Calculated properties

formula  space group  functional  hull distance [meV/atom]  crystallographic density D$_{x}$ [g/cm3]
SrNiF$_{4}$  No. 36  r²SCAN+U  14  4.59